Computed values

Compound; Symmetry; Functional; Remark; Energy of mixing ΔE_mix (reference states: HfGa3 and HfZn3, both in space group I4/mmm) [meV atom⁻¹]
Hf2ZnGa5; Cmmm; DFT-HSE06; doubtful: the cell and its end members may not have kept one structure; 24.08